Q: What does r2SCAN+rVV10 give for the reaction NH3(g) → NH2* + H* (dissociative adsorption) at facing atoms of two dimer rows (bare Si and bare Si) on bare Si(001)-2×1 (slab area 2.36 nm² per cell) (remark: the path was followed in a higher electronic state)?
A: The zero-point correction to the reaction energy (from the separated reactants to the product) is 0.00 eV.